Computed values

Crystal, Symmetry, Functional, Theoretical electronic band gap [eV]
Lu3Co2Si3, #63, r²SCAN, 0.00